Calculated properties

Ba₄Bi₂S [I4/mmm] by r²SCAN+rVV10 (remark: has imaginary modes; without LO-TO splitting) → highest phonon wavenumber at q = 0 (without LO–TO splitting) 281 cm^-1